Calculations on Cu₃VTeS₃(112̄0) surface (R3m) (Cu termination above S, from the bulk band edges) with r²SCAN yield an electron affinity of 3.65 eV.
With HSE, we obtain for BeB₁₂C₂(101̄4) surface (R3̄m) (Be termination above 3 B, from the bulk band edges) an electron affinity of 4.81 eV.